Calculated properties

gas-phase reaction CH3NCHC(CH2)OH → CH2NCHC(CH2)OH + H | PBE0-D3(BJ) (remark: not checked against measurements) | 298 K enthalpy of reaction: 332.2 kJ/mol | ΔrS at 298 K, 1 bar: 114 J/(mol K)
adsorbate-free CoSi2(111) cut to expose an intact Si-Co-Si sandwich layer, surface Si atom (bonded to 3 Co and 3 Si, and to N of the adsorbate; 0.1 Å below the adsorbate-free surface's top heavy atom) beside intact adsorbed MeNH2, coverage 0.91 per nm² | r2SCAN on r2SCAN+rVV10 geometries | initial-state Bader charge of Si (no core hole): 0.88 e | Bader atomic charge q(Si) in the core-hole final state, hole charge counted: 0.01 e
amorphous Ga-Zn oxide (Ga:Zn = 5:1), O atom (bonded to 4 Ga; to 3 Ga without the defect; 2.91 Å from the defect) at an O vacancy holding one H (charge -1; as H on metal; the missing O was bonded to 3 Ga; nearest metals Ga at 1.5 Å, Ga at 1.7 Å, Ga at 1.9 Å, Ga at 3.3 Å and Ga at 3.5 Å) | DFT-r2SCAN (remark: not checked against measurements; a learned potential made the glass; metals trap two of the electrons, and in HSE06 such forms are almost never as stable as charge +1; without the cell's charged background, about 0.2 eV higher per unit of positive charge; with the core hole its sign may differ) | O 1s binding energy shift without final-state effects, relative to the O average in the defect-free film: -0.11 eV | ΔE_B(O 1s, initial state) with respect to the same site in the defect-free cell: -0.32 eV
amorphous In-Ga-Zn oxide (In:Ga:Zn = 4:1:1), In atom (neighbours O at 2.04, 2.08, 2.15, 2.17 and 2.19 Å; nearest metal Ga at 2.99 Å; 4.38 Å from the defect) at an O vacancy holding one H (charge 0; as H on metal; the missing O was bonded to 2 In, 1 Ga and 1 Zn; nearest metals Zn at 1.9 Å, In at 1.9 Å, Zn at 2.7 Å, In at 2.7 Å and In at 3.5 Å) | LAK on r2SCAN geometries (remark: a learned potential made the glass; it may ionize in a larger cell; this form is never the stable one in HSE06) | integrated s spin density within the atom's PAW sphere: 0.002 electrons | spin-up minus spin-down p occupancy of the atom's PAW sphere: 0.001 electrons | spin-up minus spin-down d occupation in the atom's PAW sphere: 0.000 electrons
bare MgO(100), N atom (bonded to H and 2 C, and to Mg of the surface) of intact adsorbed HNMe2, coverage 0.71 per nm² | PBEsol ΔSCF on r2SCAN+rVV10 geometries (remark: not checked against measurements) | core-level N 1s binding-energy shift (relative to N bonded to H and 2 C in gaseous HNMe2): -0.18 eV
clean Co(0001) surface, tricarbonyl(trimethylenemethane)ruthenium adsorbed on a full inhibitor layer of ethanol (bound by EtOH → C2H5O* + ½ H2; 5.4 per nm²), 1.47 nm² cell | rev-vdW-DF2//r2SCAN+rVV10 (remark: not checked against measurements) | E_ads of the molecule (negative = bound): -0.30 eV
orthorhombic HfO2 in Pca21, fluorine on the oxygen site (F_O), in its lowest form at each charge | DFT-HSE06 (remark: not checked against measurements) | (1+/1−) transition level above the valence band: 5.51 eV | pressure coefficient of the (+1/-1) transition level relative to the valence band maximum: 12 meV/GPa | pressure coefficient of E_C − ε(+1/-1): -3 meV/GPa
non-crystalline InGaZnO4, Zn atom (bonded to 5 O; 3.13 Å from the defect) at an O vacancy holding one H (charge -1; as H on metal; the missing O was bonded to 1 In and 2 Zn; nearest metals Zn at 1.9 Å, In at 2.2 Å, Zn at 2.4 Å, Ga at 3.0 Å and Zn at 3.5 Å) | DFT-r2SCAN (remark: not checked against measurements; a learned potential made the glass; metals trap two of the electrons, and in HSE06 such forms are almost never as stable as charge +1; without the cell's charged background, about 0.2 eV higher per unit of positive charge; with the core hole its sign may differ) | Zn 1s binding energy shift without final-state effects, relative to the Zn average in the defect-free film: -0.11 eV | ΔE_B(Zn 1s, initial state) with respect to the same site in the defect-free cell: -0.15 eV
elementary step AlI3* + RhCl3* → AlClI3* + RhCl2* on Al/Rh-terminated RhAl(110) | harmonic transition-state theory on RPBE//rev-vdW-DF2 (remark: close to its periodic image, so may depend on the cell's size; further bonds break past the saddle) | log10 of the site-normalized forward rate constant in s⁻¹ at unit coverages, 200 °C: 5.7 | log10 of the site-normalized forward rate constant in s⁻¹ at unit coverages, 300 °C: 6.8 | log10 of the site-normalized forward rate constant in s⁻¹ at unit coverages, 400 °C: 7.5 | log₁₀(k_−1/s⁻¹), reverse step, per site with θ = 1 for each reacting adsorbate, T = 300 °C: 0.5
anatase-structured TiO2, (100) film at -2% biaxial strain, space group Imma | r2SCAN+rVV10 (remark: not checked against measurements) | average Ti bond length: 1.931 angstrom | shortest nearest-neighbour bond length at Ti sites: 1.893 angstrom | effective number of neighbours coordinating titanium: 5.9 | largest titanium shift from the ideal position: 0.03 angstrom | largest oxygen shift from the ideal position: 0.02 angstrom
TaN(10-11) surface reaction Ta(NH)I* → TaNI* + H* (ε phase, N-terminated slab) | rev-vdW-DF2 (remark: this method missed its lab check) | activation energy from the adsorbed reactant: 0.78 eV
HNEtMe adsorbed on amorphous SiO2 with 4.1 OH per nm², coverage 0.69 per nm², reacted: C3H10N (with H from the surface, unbound) | RPBE-D3//r2SCAN+rVV10 (remark: the same calculation in r2SCAN+rVV10 missed its lab check; one small patch, and a learned potential made the glass; the surface is metastable, as it has a lower form; other products may be lower) | adsorption energy with surface reaction, referenced to the gas-phase molecule (exothermic negative): -1.16 eV
*CHNH → *HCN + *H on NbSi2(10-12) (Si-terminated) | optB88-vdW//rev-vdW-DF2 (remark: not checked against measurements) | reaction energy with each species adsorbed separately: -0.30 eV
interstitial O at the coincidence interface of C54 TiSi2(001) with Ru(0001), one solute atom per 0.79 nm², matched at 1:3 surface cells, rotated by 29.9°, Ru strained by 2% and 1.4%, with a the shortest axis and c the longest | DFT-r2SCAN (remark: not checked against measurements; an idealized interface, with no sites tried inside the Ru; the conductor would break within itself first) | free-surface segregation energy from an interstitial site in bulk TiSi2 (negative if bound) (solute on the Ru fracture surface): -2.07 eV
an isolated pair of neutral Hf and Bi atoms, lowest electronic state found, classical scattering by the repulsive part of the potential, by centre-of-mass energy | scalar-relativistic CCSD(T) (remark: not checked against measurements) | momentum-transfer cross section at 100 eV: 6.08 Å²
SiHI3 on Si-terminated tetragonal MoSi2(112) | detailed balance with unit sticking on rev-vdW-DF2 (remark: this method missed its lab check on binding energies; a pose with a barely broken bond is lower; some starts fell apart, so it may be short-lived) | log10 of the desorption rate constant in s⁻¹ at 200 °C: 9.7 | log10 of the desorption rate constant in s⁻¹ at 300 °C: 11.0 | log10 of the desorption rate constant in s⁻¹ at 400 °C: 11.8
cubic ordered Si0.5Ge0.5 in F-43m, knocked-on silicon atom, bonded to 4 Ge, 144-atom cell at 0 K, kicked along [-1 -0.72 0.65], 11° from pointing at a bonded neighbour, on a line that passes 0.5 Å from the Ge atom 2.4 Å ahead, one trajectory after a recoil of 20.6 eV | r2SCAN molecular dynamics | kinetic energy of the primary knock-on atom at 3.82 fs: 18.64 eV | kinetic energy of the primary knock-on atom at 4.81 fs: 17.20 eV | kinetic energy of the primary knock-on atom at 8.17 fs: 8.86 eV | kinetic energy of the primary knock-on atom at 11.24 fs: 2.08 eV | kinetic energy of the primary knock-on atom at 16.81 fs: 4.82 eV | kinetic energy of the primary knock-on atom at 26.01 fs: 4.36 eV
fluorine substituting for oxygen in amorphous indium zinc oxide with In:Zn = 5:1, at an O site originally bonded to In at 2.08 Å, In at 2.17 Å, In at 2.28 Å, In at 2.29 Å | DD-PBE0 (remark: a learned potential made the glass; not checked against measurements; one site in one model) | reaction energy for filling the oxygen vacancy with ½F2 (charge state +2 → +1, Fermi level at the CBM, negative if favorable): -3.17 eV
phosphosilicate glass with one P to eight Si (modelled as Si32P4O74), reaction P=O + H2O → P(OH)-OH of one molecule with one P=O bond, at one 1.45 Å bond picked as typical, with the attacked P bonded to O at 1.45, O at 1.55, O at 1.55 and O at 1.59 Å, and the double bond's O to 1 P, at the transition state | r2SCAN+rVV10 (remark: the glass is a bond-switching model) | QTAIM charge of the attacked P center: 3.75 e | partial charge on the double bond's oxygen from Bader analysis: -1.44 e | AIM charge on the oxygen atom from the reactant molecule: -1.27 e | net Bader charge on the transferring H: 0.65 e
(0001)-oriented β-Si3N4 with 6.0 NH2 and 6.0 NH surface species per nm², band of the antisymmetric N-H stretch of NH2 bonded to Hf and Si (mixed with the N-H stretch of weakly hydrogen-bonded NH bonded to two Si; one mode per cell) at the reacting site after the step N-H* + Hf(NMe2)4 → N-Hf(NMe2)3* + HNMe2, 1.5 nm² cell | r2SCAN+rVV10 (remark: the product may have lower forms) | mean internuclear distance r of the bonds taking part in the stretch: 1.016 angstrom | bond-projected interatomic force constant in Cartesian coordinates: 39.9 eV/Å² | proportion of the band due to the named motion: 75 %
clean Si(001)-2×1 with +1.5% in-plane biaxial strain, reaction Pb (adatom) + Si (top layer) → Pb (top layer) + Si (adatom) (incorporation of an adatom), 2.44 nm² cell | r2SCAN+rVV10 | ⟨r⟩ of the Pb–host bonds with Pb in the adatom position: 2.94 angstrom | average Pb–substrate bond length for Pb incorporated in the top layer: 2.77 angstrom
Sr-Ti co-doped wurtzite GaN with 12.5% Sr and 12.5% Ti on the cation sites, stress-free, one quasi-random Ga36Sr6Ti6N48 cell, uniform polarization reversal through the layered hexagonal structure | HSE06 on r2SCAN+rVV10 geometries | calculated VBM–CBM gap (at the transition state): 2.2 eV
the third transition state in the aqueous cleavage of the Ga-O bond of Ga(OH)2(H2O)-OSi(OH)3 (a cluster model of a silicate of Ga) by F⁻, 3 further explicit waters, etchant at 1 mol/L, a path on which the metal first binds the new group; at this point: Ga-O breaks | ωB97M-V/SMD//B3LYP-D4 | Ga-O Wiberg bond order (bond to the leaving group): 0.13 | IAO-derived charge of the gallium center: 1.36 e | partial charge on the leaving oxygen from intrinsic atomic orbital analysis: -0.89 e
AlMe3 adsorbed on Si(100)-(2×1), with one F on each dimer atom, coverage 0.85 per nm², reacted: split into AlC2H6F (with F from the surface, on F) and CH3 (on Si), 1 Al-C bond opened | HSE06-D3//r2SCAN+rVV10 (remark: not checked against measurements; counts from the monomer, though the vapour can be largely dimers; other products may be lower) | adsorption energy with surface reaction, referenced to the gas-phase molecule (exothermic negative): -2.25 eV
Si2H6 adsorbate on Si-terminated RhSi(011) with the MnP structure (lattice axes b < a < c) | rev-vdW-DF2 (remark: this method missed its lab check; some starts fell apart, so it may be short-lived) | ΔE_ads (negative for stable adsorption): -0.86 eV | formation energy relative to SiH4(g) and H2(g): -0.75 eV
Cu(110) + 1.4 F/nm² (adsorbed on the bare surface), removal of one surface atom as CuF(g), 0.72 nm² cell | rev-vdW-DF2//r2SCAN+rVV10 (remark: not checked against measurements; an upper bound) | energy cost of removal at the easiest site found, with any ligands abstracted from the surface: 3.76 eV
wurtzite AlN, zirconium on the aluminum site (Zr_Al), in the growth that favours it most, with chemical potentials relative to the elements of -1.05 eV for Zr and -0.4 eV for Al | r2SCAN with HSE06 band edges (remark: not checked against measurements) | formation energy at the VBM for charge state +1: -1.24 eV | formation energy at the VBM for charge state 0: 3.47 eV | formation energy at the VBM for charge state -1: 8.74 eV | formation energy at the VBM for charge state -2: 14.69 eV | midgap formation energy: 1.56 eV
diamond-cubic Ge in Fd-3m, Pt on Ge's site, net spin 0 μB at charge 0 and 1 μB at charge -1 | DFT-r2SCAN (remark: the spin is unsure; this method missed its lab check) | acceptor ionization energy (0/1−): 0.37 eV | (0/1−) acceptor level below the conduction band: 0.08 eV; vs observed: Ge (Fd-3m): defect level above the valence band 0.04 eV (for Pt, first acceptor level), defect level below the conduction band 0.12 eV (for Pt, acceptor)
interstitial Mo atom in amorphous SiOC with 9% C and no H, charge +1, mean over cells | DFT-r2SCAN (remark: the glass is a bond-switching model) | Mo Bader charge, initial configuration of migration: 1.38 e | total magnetic moment in the initial state of migration: 3 Bohr magnetons | distance from Mo to its nearest atom at the start of migration: 1.96 angstrom | E_strain(IS) of the amorphous host, migration: 4.40 eV
a-InZnO (In:Zn = 1:1), O atom (bonded to 3 In and 1 Zn; 2.60 Å from the defect) at an O vacancy holding two H (charge +2; as one H on metal and a hydroxyl; the missing O was bonded to 4 In; nearest metals In at 1.9 Å, In at 2.2 Å, In at 2.3 Å, In at 2.3 Å and Zn at 3.5 Å) | LAK on r2SCAN geometries (remark: such values missed their lab check; a learned potential made the glass; the sign means little, as η is near 1) | C_Q (e²qQ/h) of ¹⁷O: 2.55 MHz
the reaction Al(CH3)2Cl* + TaBr5* → Al(CH3)2BrCl* + TaBr4* on Al-terminated Al3Ta(110) | r2SCAN+rVV10//rev-vdW-DF2 (remark: this method puts whole depositions too far uphill) | reaction energy with each species adsorbed separately: -0.62 eV
layered hexagonal (held flat) GaN with Dy on 8.33% of the cation sites, stress-free, one quasi-random Ga44Dy4N48 cell | DFT-PBEsol (remark: not checked against measurements) | energy relative to the wurtzite phase: 394.9 meV per formula unit